DFT results

Ti2V2AlN3 (P63/mmc) | BLYP | electronic density of states near the Fermi level (within about 0.4 eV) 0.548 states/eV per atom
Bi2Sb2S3Te3 (P2/m), ultrathin sheet, 2L | rVV10 (remark: doubtful: the gap is so narrow that the bands may be inverted) | m_e* 0.13 m_e